* hydroxylated (-111) surface of monoclinic HfO2 with 2.3 terminal and 2.3 bridging OH groups per nm², adsorbed product of the step O-H* + O-AlMe(OiPr)* → (O)2Al(OiPr)* + CH4 (earlier: AlMe2(OiPr) monomer binds at O-H and loses Me as CH4), adsorbate coverage of 0.76 per nm²: r2SCAN on r2SCAN+rVV10 geometries (remark: the product may have lower forms) adsorption-induced vacuum level shift ΔE_vac (relative to the surface without adsorbate) -0.23 eV